Within PBEsol on HSE06 geometries, Au on Si's site in beta-Si3N4 in P63/m (charge 0, spin 1/2, about C1 symmetry, nucleus: N with 3 Si at 1.73 to 1.74 Å, 2.67 Å from the atom with the most spin) (remark: the ground state is unsure) is found to have a ¹⁴N isotropic hyperfine coupling constant of 2.38 MHz, a ¹⁴N anisotropic hyperfine constant b (A∥ = a + 2b) of 1.55 MHz, a ¹⁴N nuclear quadrupole coupling constant of -2.00 MHz and a net spin within the atom's Voronoi cell of 0.029 electrons.